Calculated properties

* CuSi2O5 (P2_1/c, monoclinic): r²SCAN+U+rVV10 shear modulus μ 50 GPa, Young's modulus E 125 GPa